Crystal	Symmetry	Theory	Remark	Formation enthalpy [eV atom⁻¹]
SnGe7	I-42m	HSE06	-	0.32
KInW2O8	P-3m1	GGA-PBEsol	-	-2.08
hexagonal TiHfP	P-62m	HSE06	-	-1.21
tetragonal MgK2Cl2I2	I4/mmm	LDA	-	-1.91
Ti2Cd	I4/mmm	PET-OMat-S (machine-learned potential)	-	-0.09
monoclinic Al2Ga2N3As	Pm	r²SCAN	-	-0.70
Ba2PtCu	Amm2	TM	doubtful: it includes the strain energy of another functional's geometry	-0.27
orthorhombic WLaN3	Pmc21	r²SCAN	-	-1.21
cubic In8Au3Cu	Pm-3m	r²SCAN	-	-0.25
trigonal ordered TiS0.5Se1.25Te0.25	P3m1	HSE06	doubtful: it includes the strain energy of another functional's geometry	-1.27
tetragonal ordered Ga0.5Al0.5Bi	I-42d	PET-OMat-S (machine-learned potential)	-	0.08
rhombohedral HgLi4Sb2	R-3m	r²SCAN	-	-0.54